Computed values

Formula, Space group, Case, Method, Remark, γ_surf [J m⁻²]
(10-10) wurtzite boron phosphide surface, -, -, r2SCAN, -, 1.59
(131) CaPd4Al surface, Cmmm, -, r2SCAN, -, 1.34
Fe2Cr4O15, C2, (101) surface, r2SCAN+U+rVV10, -, 0.30
(010) K3Sr2Ca2Bi3F20 surface, Cmm2, "same orientation, cut at a different position", r2SCAN, may be polar, 1.24